First-principles data

Formula  Method  Remark  Result
Ta5N6(0001) (P63/mcm) covered by Pt(111) (Fm-3m)  r2SCAN+rVV10  -  work of separation 3.86 J m⁻²; closest atomic contact across the interface 2.50 angstrom; contact potential difference V_CPD 1.78 eV
K(110) (Im-3m)/GeAsSe(001) (Pnna) interface, lattice match 2  r2SCAN+rVV10 with HSE06 band edges  this method failed a lab check: a barrier's change between two metals on one substrate  Ec − EF at the interface 0.551 eV; EF − Ev at the interface 1.73 eV
Ag(Hg) alloy at 550 K  DFT-r2SCAN  -  intergranular segregation free energy -0.143 eV; ΔE_seg (deepest site) -0.223 eV; volume change per solute atom 4.00 Å3
film of Zn(0001) on rutile-type TiO2(110)  r2SCAN+rVV10  -  interface distance d_int 2.29 angstrom